crystal & space group & theory & result \\
\hline
MgBa$_{2}$B$_{6}$O$_{12}$ & No. 148 & r2SCAN shifted to the HSE06 gap & refractive index at 589 nm (across c) 1.71; refractive index at 589 nm (along c) 1.62 \\
Sc6CrO12 & R-3 & r2SCAN shifted to the HSE06 gap & refractive index at 589 nm (across c) 3.91; refractive index at 589 nm (along c) 3.74 \\
CdLiKS$_{2}$ & No. 156 & r2SCAN shifted to the HSE06 gap & refractive index at 589 nm (across c) 2.14; refractive index at 589 nm (along c) 2.16 \\
Cu$_{2}$CeSr$_{2}$Se$_{5}$ & No. 12 & r2SCAN shifted to the HSE06 gap & refractive index at 589 nm (along c) 2.70; refractive index at 589 nm (perpendicular to the bc plane) 2.74; refractive index at 589 nm (along b) 2.93 \\